DFT results

| Compound | Symmetry | Case | experimental value | Functional | Formation energy [eV per atom] |
|---|---|---|---|---|---|
| Mn₃Co₂Ge₅ | P3̄m1, trigonal | - | - | r2SCAN meta-GGA | -0.10 |
| RbBH4 | P42/nmc | - | RbBH4 (face-centred cubic, Fm-3m): formation enthalpy -59 kcal/mol (298 K) | r2SCAN meta-GGA | -0.45 |
| Ti2TaN2 | P4/nmm | - | - | r2SCAN meta-GGA | -1.53 |
| Ti2CO2 | P-6m2 | - | - | r2SCAN+rVV10 | -2.20 |
| Pd₃InSi₄ | C2/m, monoclinic | - | - | r2SCAN meta-GGA | -0.33 |
| Zn₃AlAs₃ | I4̄m2, tetragonal | - | - | r2SCAN+rVV10 | -0.30 |
| BeGe₂P₂ | P4̄, tetragonal | - | - | r2SCAN+rVV10 | -0.25 |
| MoSi2-type FeAl2 | I4/mmm | no spin | FeAl2 (P-1): formation enthalpy -81.59 kJ/mol (298 K) | r2SCAN meta-GGA | -0.25 |
| KBa2Nb2MoO9 | P-3m1 | - | - | r2SCAN meta-GGA | -2.89 |
| HfFeGa | P-62m | - | - | r2SCAN meta-GGA | -0.35 |
| SbAs | R-3m | - | - | r2SCAN meta-GGA | 0.01 |
| MnRhO₂(SeO₃) | Pna2₁, orthorhombic | - | - | r2SCAN+U+rVV10 | -1.19 |